According to DFT-r2SCAN, BeMg3SeTe3 in Cm has a static εr of 8.0.
At the DFT-r2SCAN level, SnGeSi4 in P3m1, trigonal (+1.6% axial strain in the [0001] direction) shows a frequency of the lowest Γ-point optical mode (negative values denote imaginary frequencies) of 42.75 cm⁻¹.